Relaxed structures from a DFT study of S on P's site at the P core of the 30° Shockley partial in InP (F-43m)

They can include metastable forms and reference structures, such as a clean host or a free molecule. Learned potentials proposed many of the starting structures, and made any amorphous part.

The defect in the dipole's cell (In288P287S, charge +1), relaxed in r2SCAN:
576
Lattice="22.3452 -20.4671 0.9988 21.172 20.4671 -0.9253 0 0 16.707" pbc="T T T"
P 13.007 9.793 -0.407
In 27.549 7.215 -0.255
P 27.513 9.775 -0.255
In 15.436 10.634 -0.275
In 29.908 10.638 -0.339
P 17.895 6.389 -0.228
P 25.143 6.373 -0.196
In 20.316 7.228 -0.192
P 20.284 9.783 -0.206
In 22.698 10.626 -0.201
P 15.467 13.193 -0.248
P 22.698 13.185 -0.159
In 17.89 14.043 -0.17
In 25.102 14.031 -0.196
In 25.22 3.817 -0.136
P 17.965 16.6 -0.074
P 25.129 16.591 -0.107
In 20.385 17.469 -0.052
In 15.88 0.449 0.022
In 22.942 0.414 0.02
P 13.535 -0.489 0.1
In 27.998 -2.979 0.233
In 13.576 -3.045 0.284
P 30.53 -7.226 0.39
P 32.976 -3.74 0.368
In 11.177 -6.58 0.482
In 32.95 -6.318 0.483
P 11.238 -4.045 0.468
P 8.736 -7.28 0.623
In 6.344 -3.027 0.736
In 35.416 -2.926 0.85
P 6.434 -0.452 0.886
In 4.072 0.468 1.005
P 42.966 -0.441 1.106
In 40.568 0.425 1.171
P 35.621 -0.395 1.282
P 4.412 3.003 1.252
In 6.851 3.857 1.292
P 6.921 6.402 1.421
S 10.017 -0.656 1.479
In 35.926 3.885 1.52
P 35.969 6.437 1.559
In 9.362 7.212 1.614
P 11.875 2.915 1.711
P 33.521 3.127 1.69
In 31.146 7.283 1.704
P 31.13 9.833 1.733
In 11.796 10.677 1.663
In 14.305 3.826 1.84
P 14.239 6.379 1.762
P 28.762 6.386 1.828
P 16.651 9.783 1.824
In 26.313 10.624 1.84
In 28.827 3.824 1.888
P 21.525 6.377 1.903
In 16.669 7.226 1.85
In 23.938 7.222 1.893
P 23.905 9.78 1.884
In 19.073 10.63 1.881
P 19.09 13.189 1.922
P 26.306 13.187 1.879
In 21.503 14.041 1.938
P 31.264 -0.453 1.978
P 19.183 2.975 1.95
P 26.427 2.969 1.956
In 21.599 3.822 1.966
P 21.563 16.601 2.034
In 23.968 17.468 2.007
P 24.175 -0.442 2.106
In 12.324 0.434 2.102
In 19.35 0.427 2.128
In 26.577 0.415 2.069
P 16.944 -0.429 2.177
P 19.531 -17.483 2.301
In 21.935 -16.618 2.253
P 22.006 -14.061 2.337
In 24.418 -13.207 2.342
In 21.998 -6.393 2.337
P 21.93 -3.838 2.258
In 17.114 -2.982 2.292
In 24.345 -2.992 2.267
In 33.509 0.66 2.334
In 17.2 -13.195 2.399
P 24.445 -10.65 2.371
P 17.203 -10.64 2.426
In 19.611 -9.795 2.375
In 26.865 -9.803 2.416
P 19.586 -7.239 2.355
P 26.857 -7.246 2.383
In 14.759 -6.415 2.444
P 14.718 -3.854 2.401
P 29.233 -3.838 2.355
In 31.653 -2.95 2.393
In 29.279 -6.393 2.459
In 9.975 -3.223 2.474
P 31.729 -10.683 2.561
In 12.375 -9.824 2.566
P 12.358 -7.266 2.608
P 34.164 -7.217 2.599
In 7.533 -6.443 2.722
In 36.598 -6.397 2.828
P 7.554 -3.867 2.787
P 36.659 -3.839 2.921
In 7.571 0.516 2.919
In 39.104 -3.008 3.02
P 2.981 -0.439 3.11
P 39.372 -0.46 3.241
In 0.584 0.437 3.165
In 36.98 0.374 3.352
P 8.134 2.954 3.377
P 37.099 2.958 3.572
P 10.581 6.304 3.727
In 34.773 7.266 3.665
In 10.616 3.726 3.764
In 32.379 3.985 3.806
P 32.344 6.515 3.796
In 13.001 7.215 3.834
P 13.004 9.785 3.771
In 29.924 10.653 3.833
In 27.556 7.233 3.917
P 27.524 9.792 3.92
In 15.431 10.637 3.902
P 15.454 13.199 3.929
P 15.521 2.968 3.966
P 30.035 2.967 3.963
In 17.955 3.817 4.023
In 25.219 3.821 4.036
P 17.885 6.372 3.95
P 25.151 6.379 3.978
In 20.307 7.22 3.986
P 20.284 9.778 3.97
In 22.698 10.627 3.976
P 22.71 13.188 4.016
In 17.879 14.041 4.012
In 25.117 14.04 3.985
In 30.123 0.387 4.106
P 22.815 2.97 4.061
P 17.942 16.598 4.116
P 25.175 16.605 4.067
In 20.36 17.464 4.131
P 27.732 -0.452 4.195
P 20.581 -0.438 4.201
In 15.654 0.424 4.224
In 22.977 0.419 4.185
P 23.131 -17.474 4.34
In 25.546 -16.607 4.346
In 20.725 -2.99 4.342
P 13.192 -0.445 4.348
In 18.317 -16.63 4.398
P 25.628 -14.053 4.435
In 20.795 -13.209 4.431
P 23.209 -7.243 4.433
In 18.383 -6.397 4.446
P 18.321 -3.842 4.375
P 25.565 -3.846 4.375
In 27.985 -2.993 4.417
P 18.389 -14.066 4.474
In 28.048 -13.2 4.503
P 20.814 -10.649 4.462
P 28.091 -10.642 4.516
In 16.004 -9.804 4.525
In 23.227 -9.8 4.456
P 15.979 -7.25 4.516
In 25.629 -6.4 4.46
P 32.991 -3.728 4.542
In 13.492 -2.996 4.465
P 13.602 -10.655 4.621
In 30.519 -9.792 4.628
P 30.534 -7.221 4.566
In 11.118 -6.373 4.676
In 32.954 -6.31 4.658
P 11.068 -3.762 4.7
P 8.733 -7.254 4.801
In 6.411 -3.02 4.933
In 35.457 -2.969 5.021
P 6.681 -0.458 5.089
In 33.595 0.653 5.131
In 4.235 0.436 5.177
P 42.885 -0.443 5.296
In 40.492 0.428 5.374
P 4.438 2.986 5.42
P 35.842 -0.471 5.485
In 6.871 3.83 5.481
P 6.931 6.386 5.585
In 35.952 3.893 5.678
P 35.978 6.443 5.741
In 9.364 7.211 5.787
In 11.795 10.678 5.839
P 11.846 2.888 5.934
P 33.565 3.104 5.863
P 14.23 6.362 5.944
In 31.139 7.294 5.902
P 31.127 9.841 5.913
In 14.283 3.801 6.034
In 28.815 3.829 6.03
P 28.756 6.39 6
In 16.66 7.219 6.026
P 16.648 9.778 5.997
In 26.308 10.614 6.018
P 19.189 2.974 6.123
P 26.417 2.969 6.129
In 21.603 3.82 6.141
P 21.525 6.374 6.078
In 23.938 7.217 6.066
P 23.9 9.774 6.06
In 19.071 10.625 6.056
P 19.092 13.183 6.093
P 26.296 13.171 6.063
In 21.504 14.04 6.11
P 31.471 -0.381 6.181
P 21.567 16.599 6.199
In 23.972 17.47 6.171
P 16.959 -0.438 6.268
P 24.148 -0.446 6.297
In 19.36 0.425 6.259
In 26.539 0.415 6.27
In 21.919 -16.614 6.433
P 21.927 -3.84 6.445
In 17.107 -2.99 6.448
In 24.34 -2.995 6.449
P 19.513 -17.481 6.478
P 22 -14.057 6.514
In 24.411 -13.196 6.521
P 24.446 -10.64 6.547
P 19.584 -7.238 6.539
In 21.996 -6.395 6.518
P 14.712 -3.859 6.529
P 29.26 -3.815 6.528
In 17.207 -13.192 6.575
P 17.205 -10.637 6.61
In 19.613 -9.794 6.556
In 26.868 -9.793 6.596
P 26.867 -7.234 6.56
In 14.763 -6.417 6.601
In 29.292 -6.376 6.634
In 31.683 -2.905 6.569
In 12.09 0.404 6.559
P 31.73 -10.685 6.733
In 12.375 -9.832 6.702
P 12.363 -7.278 6.7
P 34.161 -7.217 6.776
In 7.523 -6.462 6.913
In 9.914 -3.097 6.926
In 36.595 -6.401 7.018
P 7.524 -3.911 7.011
P 36.646 -3.844 7.129
In 39.083 -2.993 7.21
P 2.983 -0.434 7.226
In 0.59 0.439 7.293
In 7.674 0.47 7.285
P 39.313 -0.442 7.465
In 36.919 0.453 7.607
P 8.09 2.982 7.589
P 9.923 -0.624 7.747
P 37.099 3.008 7.763
In 34.761 7.276 7.841
In 10.564 3.757 7.947
P 10.576 6.33 7.907
P 13.006 9.793 7.947
In 32.365 3.901 7.954
P 32.352 6.456 7.961
In 13 7.224 8.01
In 29.907 10.635 8.015
P 15.558 2.977 8.14
P 29.998 3 8.128
P 17.895 6.389 8.125
In 27.549 7.213 8.098
P 20.284 9.782 8.147
P 27.512 9.772 8.098
In 15.436 10.634 8.079
P 15.466 13.194 8.106
In 30.178 0.453 8.21
P 22.811 2.966 8.241
In 17.974 3.839 8.195
In 25.219 3.815 8.217
P 25.142 6.371 8.157
In 20.316 7.227 8.161
In 22.697 10.625 8.152
P 22.697 13.183 8.194
In 17.889 14.043 8.184
In 25.101 14.03 8.161
P 25.127 16.587 8.248
P 27.784 -0.435 8.341
P 17.962 16.6 8.28
In 20.382 17.468 8.305
P 20.532 -0.434 8.383
In 15.861 0.444 8.377
In 22.94 0.413 8.371
P 23.134 -17.473 8.506
In 25.551 -16.606 8.509
P 25.578 -3.837 8.549
In 20.706 -2.985 8.518
P 13.522 -0.483 8.473
In 18.328 -16.619 8.584
P 25.63 -14.053 8.602
In 20.798 -13.205 8.612
P 20.819 -10.647 8.639
In 23.232 -9.797 8.635
P 23.217 -7.24 8.61
In 18.367 -6.392 8.624
In 25.635 -6.393 8.635
P 18.297 -3.835 8.552
In 13.55 -3.038 8.639
In 27.999 -2.979 8.586
P 18.393 -14.059 8.654
In 28.056 -13.215 8.671
P 28.092 -10.652 8.69
In 15.987 -9.799 8.703
P 15.958 -7.241 8.695
P 30.53 -7.226 8.743
P 32.977 -3.739 8.721
P 13.576 -10.632 8.798
In 30.518 -9.798 8.803
In 11.174 -6.573 8.837
In 32.95 -6.318 8.836
P 11.227 -4.054 8.841
P 8.737 -7.287 8.979
In 6.339 -3.008 9.105
In 35.417 -2.925 9.204
P 6.386 -0.445 9.261
In 4.054 0.477 9.37
P 42.957 -0.441 9.469
In 40.562 0.425 9.529
P 35.622 -0.394 9.637
P 4.406 3.009 9.606
In 6.853 3.846 9.669
P 6.922 6.398 9.777
In 35.926 3.885 9.874
P 35.969 6.437 9.913
P 9.976 -0.637 9.991
P 33.521 3.127 10.044
In 9.36 7.215 9.97
In 11.796 10.679 10.017
P 11.897 2.925 10.067
P 14.247 6.387 10.115
In 31.145 7.281 10.057
P 31.13 9.83 10.086
In 14.309 3.834 10.194
In 28.826 3.822 10.241
P 28.761 6.384 10.181
In 16.673 7.233 10.204
In 23.937 7.22 10.246
P 16.655 9.788 10.177
P 23.903 9.777 10.237
In 19.075 10.633 10.235
In 26.311 10.62 10.194
P 26.304 13.179 10.232
P 31.264 -0.453 10.332
P 19.186 2.976 10.303
P 26.426 2.968 10.309
In 21.6 3.822 10.32
P 21.525 6.376 10.256
P 19.091 13.191 10.275
In 21.504 14.043 10.292
In 26.576 0.414 10.422
P 21.565 16.602 10.388
In 23.972 17.468 10.361
P 16.951 -0.429 10.522
P 24.173 -0.442 10.458
In 12.249 0.415 10.475
In 19.353 0.427 10.478
In 21.931 -16.616 10.609
P 21.93 -3.838 10.611
In 17.108 -2.983 10.644
In 24.344 -2.992 10.62
P 19.528 -17.483 10.655
P 22.005 -14.06 10.691
In 24.418 -13.206 10.698
P 24.445 -10.649 10.725
In 19.611 -9.795 10.728
P 19.585 -7.239 10.708
P 26.857 -7.245 10.736
In 21.997 -6.393 10.69
P 14.713 -3.852 10.75
P 29.233 -3.837 10.708
In 31.653 -2.949 10.746
In 33.509 0.66 10.687
In 17.2 -13.195 10.752
P 17.203 -10.64 10.779
In 26.865 -9.802 10.77
In 14.756 -6.411 10.795
In 29.28 -6.393 10.812
In 9.961 -3.106 10.822
P 31.729 -10.68 10.914
In 12.375 -9.828 10.918
P 12.361 -7.276 10.956
P 34.164 -7.215 10.953
In 7.53 -6.441 11.073
P 7.561 -3.887 11.136
In 36.599 -6.396 11.182
In 7.829 0.435 11.176
P 36.659 -3.838 11.275
In 39.104 -3.007 11.375
P 2.974 -0.44 11.473
In 0.583 0.438 11.526
P 39.372 -0.459 11.6
In 36.98 0.374 11.708
P 8.138 2.935 11.733
P 37.098 2.959 11.927
In 34.773 7.266 12.019
In 10.594 3.736 12.089
P 10.587 6.315 12.079
P 32.344 6.515 12.15
P 13.007 9.792 12.125
In 32.379 3.985 12.16
In 13.004 7.222 12.184
In 29.924 10.65 12.185
P 15.532 2.973 12.318
P 30.035 2.967 12.317
P 17.89 6.377 12.303
P 25.15 6.378 12.332
In 20.311 7.224 12.339
In 27.556 7.232 12.271
P 20.287 9.781 12.324
P 27.523 9.79 12.273
In 15.433 10.641 12.255
In 22.701 10.631 12.329
P 15.456 13.203 12.283
In 25.122 14.047 12.333
P 22.815 2.97 12.415
In 17.961 3.822 12.377
In 25.219 3.82 12.39
P 22.714 13.192 12.369
In 17.881 14.043 12.366
P 25.191 16.611 12.418
P 27.731 -0.452 12.549
In 22.978 0.419 12.538
In 30.122 0.387 12.459
P 17.945 16.6 12.47
In 20.363 17.465 12.485
P 20.582 -0.438 12.553
In 15.68 0.43 12.573
P 23.13 -17.472 12.694
In 25.546 -16.606 12.7
P 18.321 -3.842 12.725
P 25.564 -3.845 12.728
In 20.724 -2.989 12.694
P 13.242 -0.444 12.688
In 18.316 -16.629 12.753
P 18.389 -14.066 12.828
P 25.628 -14.051 12.79
In 20.795 -13.209 12.785
P 20.813 -10.649 12.816
In 23.227 -9.799 12.81
P 23.209 -7.243 12.787
In 18.381 -6.397 12.799
In 25.628 -6.4 12.813
In 13.487 -2.995 12.816
In 27.985 -2.993 12.771
In 28.05 -13.2 12.855
P 28.092 -10.641 12.87
In 16.003 -9.804 12.878
P 15.978 -7.251 12.867
P 30.534 -7.22 12.92
P 32.991 -3.727 12.896
P 13.602 -10.656 12.976
In 30.519 -9.79 12.982
In 11.117 -6.378 13.016
In 32.954 -6.309 13.012
P 11.07 -3.783 13.021
P 8.733 -7.261 13.151
In 6.429 -3 13.261
In 35.457 -2.968 13.375
P 6.747 -0.439 13.371
In 4.297 0.433 13.499
In 33.594 0.653 13.486
P 42.889 -0.443 13.658
In 40.496 0.428 13.732
P 35.84 -0.471 13.84
P 4.447 2.986 13.769
In 6.879 3.829 13.81
P 6.934 6.386 13.937
In 35.952 3.894 14.032
P 35.977 6.444 14.095
In 9.364 7.215 14.135
P 33.565 3.104 14.217
In 11.797 10.68 14.192
P 11.85 2.898 14.269
P 14.234 6.367 14.295
In 31.139 7.295 14.256
P 31.127 9.841 14.268
In 14.286 3.808 14.378
In 28.815 3.829 14.384
P 21.526 6.376 14.432
P 28.756 6.39 14.354
In 16.663 7.222 14.378
In 23.939 7.218 14.42
P 16.651 9.781 14.35
P 23.901 9.775 14.414
In 19.073 10.628 14.409
In 26.308 10.614 14.37
P 19.095 13.186 14.447
P 26.296 13.172 14.414
P 31.469 -0.381 14.534
P 19.191 2.975 14.478
P 26.417 2.969 14.483
In 21.605 3.821 14.496
In 21.509 14.043 14.462
In 23.982 17.475 14.514
P 16.973 -0.438 14.623
In 19.371 0.426 14.616
In 26.539 0.415 14.623
P 21.575 16.603 14.552
P 24.147 -0.446 14.652
P 19.514 -17.48 14.832
In 21.921 -16.615 14.787
P 21.927 -3.839 14.798
In 17.112 -2.99 14.801
In 24.34 -2.995 14.802
P 22 -14.057 14.869
In 17.207 -13.192 14.929
In 24.412 -13.197 14.875
P 24.447 -10.641 14.902
In 19.612 -9.794 14.909
In 26.868 -9.792 14.949
P 19.583 -7.238 14.893
P 26.867 -7.234 14.913
In 21.996 -6.394 14.872
P 14.718 -3.863 14.876
P 29.26 -3.814 14.882
In 31.682 -2.905 14.922
In 12.154 0.42 14.864
P 17.204 -10.637 14.964
In 14.764 -6.421 14.954
In 29.291 -6.376 14.988
P 31.73 -10.682 15.087
In 12.375 -9.83 15.057
P 12.362 -7.276 15.05
P 34.162 -7.216 15.129
In 9.928 -3.135 15.23
In 7.522 -6.464 15.258
In 36.596 -6.4 15.372
P 7.528 -3.91 15.35
P 36.647 -3.844 15.482
In 39.084 -2.993 15.563
P 3.023 -0.43 15.557
In 0.617 0.437 15.643
In 7.697 0.473 15.59
P 39.312 -0.442 15.82
P 8.094 2.981 15.931
P 9.966 -0.641 16.006
In 36.919 0.453 15.961
P 37.1 3.008 16.116
In 34.761 7.278 16.195
In 10.562 3.758 16.278
In 32.365 3.901 16.308
P 10.578 6.329 16.257
P 32.352 6.457 16.316
In 13.001 7.224 16.36
P 15.555 2.978 16.492
P 29.998 3.001 16.482
In 17.974 3.84 16.549
In 30.178 0.453 16.564
P 22.812 2.967 16.596
P 20.535 -0.433 16.742
P 27.784 -0.435 16.695
P 23.141 -17.475 16.859
In 18.329 -16.619 16.938
In 25.559 -16.612 16.855
P 18.299 -3.835 16.906
P 25.578 -3.837 16.903
In 20.708 -2.985 16.873
P 18.393 -14.059 17.008
P 25.632 -14.057 16.956
In 20.798 -13.205 16.965
In 28.056 -13.213 17.018
P 28.092 -10.652 17.043
P 20.82 -10.647 16.993
In 23.232 -9.796 16.989
P 15.959 -7.241 17.05
P 23.217 -7.24 16.963
In 18.368 -6.393 16.978
In 25.635 -6.392 16.989
In 15.987 -9.8 17.057
P 13.575 -10.629 17.154
In 30.518 -9.798 17.157
